## In3GaSc2N6 [Cm, #8]
r²SCAN results
mean nearest-neighbour (NN) distance of scandium for a coordination number of 4: 2.106 angstrom

## Ga4ScAl3O12 [P1, #1]
GGA-PBEsol results
mean nearest-neighbour (NN) distance of scandium for a coordination number of 4: 2.045 angstrom